amorphous In-Zn mixed oxide with a molar In-to-Zn ratio of 2:1, Zn atom (bonded to 4 O at 1.90 to 2.05 Å), defect-free, quenched sample 5 | HSE06 on r2SCAN geometries (remark: such values missed their lab check; a learned potential made the glass) | quadrupole coupling C_Q of ⁶⁷Zn: -13.2 MHz